Computed values

Task: estimate the r2SCAN+rVV10 result for KScGeTe$_{3}$ in P2$_{1}$/m, monoclinic.
Answer: theoretical smallest same-k valence-to-conduction gap with SOC 0.81 eV

Task: estimate the r2SCAN+rVV10 result for C$_{7}$H$_{16}$ClN$_{3}$SSn in P$\bar{1}$, triclinic.
Answer: theoretical smallest same-k valence-to-conduction gap with SOC 3.53 eV

Q: What does r2SCAN+rVV10 give for RbNaZrTe$_{3}$ in C2/c, monoclinic?
A: The theoretical smallest same-k valence-to-conduction gap with SOC is 1.13 eV.

Q: What does r2SCAN+rVV10 give for PbCdSnCl6 in P42nm?
A: The theoretical smallest same-k valence-to-conduction gap with SOC is 2.66 eV.

Task: estimate the r²SCAN result for LiSnF$_{3}$ in R3m, rhombohedral.
Answer: theoretical smallest same-k valence-to-conduction gap with SOC 4.45 eV

Task: estimate the r2SCAN+rVV10 result for CuInHfTe$_{3}$ in Pnma, orthorhombic.
Answer: theoretical smallest same-k valence-to-conduction gap with SOC 0.06 eV

Q: What does r2SCAN+rVV10 give for AuCl$_{2}$ in P$\bar{1}$, triclinic?
A: The theoretical smallest same-k valence-to-conduction gap with SOC is 1.14 eV.

Q: What does r²SCAN give for HfH$_{2}$Te in R3m, rhombohedral?
A: The theoretical smallest same-k valence-to-conduction gap with SOC is 0.93 eV.

Task: estimate the r2SCAN+rVV10 result for CsAuTe in Pmma, orthorhombic.
Answer: theoretical smallest same-k valence-to-conduction gap with SOC 1.26 eV

Q: What does r2SCAN+rVV10 give for NaTlPb$_{2}$Cl$_{8}$ in P2/m, monoclinic?
A: The theoretical smallest same-k valence-to-conduction gap with SOC is 1.76 eV.

Q: What does r²SCAN give for Rb$_{5}$IO$_{6}$ in C2/m, monoclinic?
A: The theoretical smallest same-k valence-to-conduction gap with SOC is 2.18 eV.

Task: estimate the r2SCAN+rVV10 result for Tl$_{2}$CdI$_{2}$Cl$_{2}$ in I4/mmm, tetragonal.
Answer: theoretical smallest same-k valence-to-conduction gap with SOC 2.50 eV